DFT results

Q: What does r2SCAN meta-GGA give for CaYRh4Sn2 in P-6m2?
A: The DOS(E<sub>F</sub>) is 0.61 per eV per atom.

Q: What does r2SCAN meta-GGA give for SrNiSnAs in Cmcm?
A: The DOS(E<sub>F</sub>) is 0.51 per eV per atom.

Task: estimate the r²SCAN+rVV10 result for CaCu in P63/mmc.
Answer: DOS(E<sub>F</sub>) 0.50 per eV per atom

Q: What does r2SCAN meta-GGA give for monoclinic Fe<sub>3</sub>Rh<sub>2</sub>Ir<sub>4</sub> in C2/m?
A: The DOS(E<sub>F</sub>) is 0.69 per eV per atom.